Calculated properties

Calculations on a nearest-neighbor As_Ga–Te_As pair in GaAs (gallium(III) arsenide) (charge 0, spin 1/2, about C3v symmetry, nucleus: As with 3 Ga at 2.44 to 2.45 Å and 1 As at 2.51 Å, 2.51 Å from the atom with the most spin, mean of 3 alike) with HSE06 hybrid DFT (remark: the isotropic part lacks core polarization; in a test radical the isotropic part was over 25% off the all-electron value) yield a ⁷⁵As isotropic hfcc of 131 MHz and an axial hyperfine interaction parameter b for ⁷⁵As (where A∥ = a + 2b) of 34.3 MHz.

With r²SCAN on HSE06 geometries, we obtain for N on O's site next to a vacancy of In in InGaZnO4 (P2/m) (Ga and Zn ordered in rows, charge -1, spin 1/2, on the In site with 6 O at a mean 2.19 Å and the O site with 1 Ga and 3 In at a mean 2.15 Å, about C1 symmetry, nucleus: O with 2 Ga at 1.88 to 1.95 Å and 2 Zn at 2.00 to 2.25 Å, 2.72 Å from the atom with the most spin) (remark: this charge is never the stable one) a nuclear quadrupole coupling constant of ¹⁷O of 4.39 MHz and a ∫(ρ↑ − ρ↓) dV over the atom's Voronoi cell of 0.028 electrons.

With optB88-vdW//rev-vdW-DF2, we obtain for the reaction Sc(Me-amd)3* + H* → Sc(Me-amd)2* + HMe-amd* on Sc/Si-terminated ScSi(010) (axes c < a < b) (HMe-amd: N,N'-dimethylacetamidine, Me-amd: N,N'-dimethylacetamidinate) (remark: this method puts whole depositions too far uphill) a reaction energy with each species adsorbed separately of 0.56 eV.

With r²SCAN with semicore states, we obtain for an In atom (bonded to 6 O at 2.11 to 2.31 Å) in amorphous InGaZnO_x (In/Ga/Zn molar ratio 2/1/3) (defect-free quenched configuration #4) (remark: such values missed their lab check, which had only other elements; a learned potential made the glass) a QCC C_Q for In-115 of 230 MHz.

Calculations on HCOOH* → CHOH* + O* on Ru(0001) precovered with 2.9 PF3/nm² (1.02 nm² of surface per periodic cell) with RPBE//rev-vdW-DF2 (remark: an adsorbed state may be short-lived) yield an ETS − E(separately adsorbed products) of 1.03 eV.

With rev-vdW-DF2, we obtain for the reaction MoH* → Mo* + H* on Mo/Si-terminated tetragonal MoSi2(110) (remark: this method puts whole depositions too far uphill) a reaction energy with each species adsorbed separately of 0.31 eV.

Calculations on cubic BN (F-43m) with S on 6.25% of the N sites (5.3×10²¹ cm⁻³) (periodic array of neutral dopants, at the undoped r2SCAN lattice, no spin-orbit coupling) with HSE06 on r²SCAN geometries (remark: not checked against measurements) yield a shift of the lowest split CBM level upon doping of -0.757 eV, a spectral weight carried by the lowest level arising from the conduction-band-edge splitting of 32 %, a change in energy on doping of the second-lowest level arising from the conduction band edge splitting of -0.443 eV and a CB-edge spectral weight in the 2nd-lowest split level of 66 %.

With ωB97X-D3(BJ), we obtain for the gas-phase reaction MoH2Cl3 + H2 → MoH3Cl2 + HCl a ΔS of reaction at 1 bar and 298 K of 12.7 J/(mol K) and a change in zero-point energy on reaction of 9.4 kJ/mol.

With binary-encounter-Bethe (BEB) theory on Hartree-Fock orbitals with an ωB97M-V threshold, we obtain for gaseous pyridine (remark: not checked against measurements) a Maxwellian-averaged ionization rate coefficient at an electron temperature of 2 eV of 3.6e-16 m³/s and a Maxwellian-averaged ionization rate coefficient at an electron temperature of 3 eV of 2.7e-15 m³/s.

Calculations on Pd solute atom at a CSL interface of Mo(110) and Ru(0001) (interfacial solute density of one atom per 1.05 nm², 15:16 surface cells in coincidence at 24.7°, ruthenium layer strained by 3% and 0.9%) with RPBE (remark: the same calculation in r2SCAN missed its lab check; an idealized interface, with no sites tried inside the Ru) yield a solute-induced change in the work of separation per solute atom in the Rice-Wang model, solute on the Ru side after fracture (negative = embrittling) of -0.15 eV.

Calculations on the gas-phase dissociation As(SMe)3⁺ → As(SMe)2⁺ + SMe with ωB97M-V//ωB97X-D3(BJ) (remark: not checked against measurements) yield a dissociation energy at 0 K of 1.13 eV.

With RPBE on r²SCAN geometries, we obtain for Na on Ta's site in TaC (Fm-3m) (rich limits set by the pure elements or spontaneous vacancies, ignoring other compounds) (remark: not checked against measurements) a defect formation energy of dissolved Na, Ta-rich chemical potentials, bulk Na reference of 2.25 eV and a defect formation energy of dissolved Na, C-rich chemical potentials, bulk Na reference of 1.83 eV.

Calculations on a nearest-neighbor F_O–F_O pair in MgO (magnesia) (charge +1, spin 1/2, about D2h symmetry, nucleus: F with 4 Mg at 2.03 to 2.19 Å, part of the defect, 2.4 Å from the atom with the most spin, mean of 2 alike) with PBEsol on HSE06 geometries (remark: this charge is never the stable one; in a test radical the isotropic part was over 25% off the all-electron value) yield an a_iso(¹⁹F) of 1281 MHz and an anisotropic ¹⁹F hyperfine constant b (A∥ = a + 2b) of 32.9 MHz.

Calculations on the AlH(NiPr2) + H⁺ + 2e⁻ channel in the electron ionization of gas-phase AlH2(NiPr2) with CCSD(T)//ωB97X-D3(BJ) (remark: not checked against measurements) yield a 0 K thermochemical limit for the reaction of 17.25 eV.

Calculations on a Ga atom (bonded to 4 O; 3.90 Å from the defect) at interstitial H (charge -1; as H on metal; nearest metals Ga at 1.7 Å, Zn at 1.8 Å, Ga at 2.7 Å, Ga at 3.1 Å and In at 3.2 Å) in amorphous InGaZnO_x (In/Ga/Zn molar ratio 2/3/1) with HSE06 on r²SCAN geometries (remark: such values missed their lab check; a learned potential made the glass; usually not the lowest form at this charge) yield a ⁷¹Ga quadrupole coupling C_Q (eQV_zz/h) of -9.3 MHz.

With r2SCAN meta-GGA, we obtain for a SnGeSeTe monolayer of the SnS structure type whose top side carries Ge and Te and whose bottom side carries Sn and Se (polar initial guess, then relaxed) (remark: not checked against measurements) a valence-band maximum (VBM) vs. vacuum above the slab of -4.657 eV and a conduction band edge Ec relative to the vacuum level on the upper side of -3.550 eV.

Calculations on a Ti atom (in F3Ti; bonded to 3 F, and to 2 O of the surface) of the adsorbed product of the step O-H* + TiF4 → O-TiF3* + HF on hydroxylated anatase TiO2(001), with 4.7 terminal OH per nm² (coverage 0.78 per nm²) with r²SCAN ΔSCF on r²SCAN+rVV10 geometries (remark: not checked against measurements; the real surface's full reconstruction is left out; the product may have lower forms; less sure, as electrons probably drifted into a level that the hole pulls down; less sure for a transition metal in a compound) yield a Ti 2p3/2 XPS peak shift in binding energy, referenced to Ti with 4 bonded F neighbours in TiF4 vapour of -3.25 eV and a screening contribution to the Ti 2p3/2 binding energy shift with respect to Ti bound to 4 F atoms in gaseous TiF4 of -2.31 eV.

With rev-vdW-DF2, we obtain for BH2 adsorbed on Ir(211) precovered with hexafluoroacetylacetonate at 1.6 per nm² (1.82 nm² cell, hfac: hexafluoroacetylacetonate) (remark: this method missed its lab check on clean surfaces; an adsorbed state may be short-lived) a reaction energy of formation from gaseous BH3 and gaseous H2 of -2.17 eV.

With r²SCAN+rVV10, we obtain for the short-circuited TiN(111)/Pca2_1-Hf0.5Zr0.5O2(001)/TiN(111) heterostructure with each electrode terminated by its Ti plane (8 cation planes thick, ordered alloy, rock-salt TiN strained to fit the film, abrupt single-domain model, polarization counted from cubic fluorite, with Ti in place of all the outermost cations at its top interface, polarized away from the top interface) (remark: not checked against measurements; the film became distorted at an interface; the reference film became distorted at an interface) a Φn(top interface) − Φn(stoichiometric top interface) of 0.36 eV.

With optB88-vdW on rev-vdW-DF2 geometries, we obtain for an ordered monolayer of the carboxylic acid C7HF5O2 (R-COOH → RCOO* + ½ H2, R = pentafluorophenyl) on bare TiN(100) (3.74 molecules per nm², 2 per cell) (remark: not checked against measurements) a ΔE_rxn per molecule (vs uncoated surface + gas, negative if favourable) of -3.11 eV.

Calculations on the reaction Si-O + NH3 → Si-NH2 + H-O of one molecule with one Si-O bond in amorphous phase of CaMgSi2O6 (bond with min. ETS among those tested) with PBE0-D3(BJ) on r²SCAN+rVV10 geometries (remark: barely checked against measurements; a learned potential made the glass; probably about 0.2 eV too low, to judge by coupled cluster on molecules; the search is unsure in glasses with a metal; includes the molecule's move from another atom, where it may react more easily) yield an activation energy relative to the molecule's lowest-energy state next to the bond of 0.66 eV.

With r²SCAN+rVV10, we obtain for a zero-bias MIM junction of FE HfO2(001) (Pca2_1) with W(110) on both sides (8 cation planes thick, bcc W strained to fit the film, abrupt single-domain model, polarization counted from cubic fluorite, with 1/2 O removed for each outermost cation at its top interface) (remark: not checked against measurements) a difference in average electron barrier height of the two interfaces (polarization up minus down) of -0.51 eV, an energy asymmetry between the polar states, E(Pup) − E(P_down) of 0.25 J/m^2 and a bias VTE on the top electrode for degenerate ±P states (linear approximation) of -0.23 V.

Calculations on the oxidation of the Si-Ge bond in the SiGe cluster model SiF3-Ge(GeH3)3 by aqueous peracetic acid (3 additional explicit water molecules, 1 M etchant, stepwise oxidation) with LC-ωPBE-D3(BJ)/SMD//B3LYP-D4 (remark: this method missed its lab check; ωB97M-V's barriers for Ge and SiGe are far above those from measured etch rates) yield a Gibbs energy of activation at 25 °C taken as the largest increase from the reactants or any preceding minimum of 55.3 kJ/mol and a base-10 logarithm of the per-bond Eyring rate in s⁻¹ at 25 °C and an etchant concentration of 1 mol L⁻¹ of 3.1.

With DFT (PBEsol), we obtain for the point defect Pd_i in InP (indium(III) phosphide) (at the energy minimum of the migration path) (remark: the same calculation in r2SCAN missed its lab check) a triply degenerate eigenvalue of the elastic dipole tensor (q = 0, > 0 for dilatation of the crystal) of 3.1 eV.

With ωB97M-V//r²SCAN+rVV10, we obtain for the reaction Zr* + 4 F* + 2 Htfac(g) → Zr vacancy + ZrF2(tfac)2(g) + 2 HF(g) (tfac = trifluoroacetylacetonate) at a top Zr atom (originally bonded to 6 F) on (100)-oriented β-ZrF4 surface (simulation cell with a 1.54 nm² cross-section parallel to the surface) (remark: r2SCAN+rVV10 missed its lab check on which materials etch) an overall ΔE per removed atom of 2.92 eV.

Calculations on 6-layer MoS2 in the AbA–BcB–CaC–AbA–BcB–AbA stacking order (bottom to top) (site order: bottom to top, uppercase = anion) with rev-vdW-DF2 with spin-orbit coupling (remark: not checked against measurements) yield a layer-resolved CBM weight (layer 5, numbered bottom to top) of 2 % and a layer-resolved CBM weight (layer 6, numbered bottom to top) of 0.00 %.

Calculations on the point defect Si_Y in bixbyite yttrium(III) oxide (at the Y site with 6 O neighbors (average distance 2.28 Å), spin moment 1 μB in the +2 charge state and 0 μB in the +1 charge state) with DD-r²SCAN + one-dimensional multiphonon theory with HSE06 coupling (remark: the host also self-traps holes; from an extrapolated curve; such values missed their lab check badly, and real capture can be far faster) yield a hole capture cross-section σp at 300 K via direct multiphonon emission, defect charge q = +1 before capture of 4.5e-19 cm².

With RPBE + Boltzmann transport, we obtain for Pd3Be (Cmcm, #63) (remark: the same calculation in r2SCAN missed its lab check) a phonon-limited electrical resistivity along a at 295 K of 4.24 micro-ohm cm, a b-axis phonon-limited resistivity at 295 K of 6.34 micro-ohm cm, a ρc(295 K), phonon-limited of 8.84 micro-ohm cm and a directionally averaged electron-phonon resistivity at 295 K of 5.92 micro-ohm cm.

With RPBE, we obtain for a single Mn adatom on bare NiSi(010), in the setting Pnma, whose b is the shortest axis (remark: the same calculation in r2SCAN+rVV10 missed its lab check on barriers; probably depends on the cell's size; the thin slab distorts; the surface is metastable, as it has a lower form) a surface migration energy by the hopping mechanism, second easiest direction of 1.330 eV.

With r²SCAN+rVV10//rev-vdW-DF2, we obtain for the reaction Al(C2H5)Br* → Al(C2H5)* + Br* on Al-terminated D023-ZrAl3(110) (remark: this method puts whole depositions too far uphill) a reaction energy with each species adsorbed separately of -0.16 eV.

With LAK on r²SCAN geometries, we obtain for a Ga atom (bonded to 5 O at 1.89 to 2.05 Å) in amorphous oxide of In and Ga in the atomic ratio 1:2 (defect-free quenched configuration #5) (remark: such values missed their lab check; a learned potential made the glass; the sign means little, as η is near 1) a ⁷¹Ga quadrupole coupling C_Q (eQV_zz/h) of -18.9 MHz.

Calculations on a nearest-neighbor C_O–W_Hf pair in ordered Hf0.5Zr0.5O2 (Pc, #7) (polar orthorhombic phase, Hf and Zr in alternate (001) planes, charge -1, spin 1/2, on the O site with 1 Hf and 2 Zr at a mean 2.11 Å, about C1 symmetry, nucleus: W with 1 C at 1.79 Å and 5 O at 2.02 to 2.35 Å, part of the defect and with the most spin) with HSE06 hybrid DFT (remark: transition-metal guests' couplings missed their lab check; much of the isotropic part may be the PAW potential's error; the PAW potential made test molecules' isotropic parts too large; the orbital term is left out, and may be large; the isotropic part lacks core polarization; in a test radical the isotropic part was over 25% off the all-electron value) yield an isotropic hyperfine parameter a for ¹⁸³W of -180 MHz.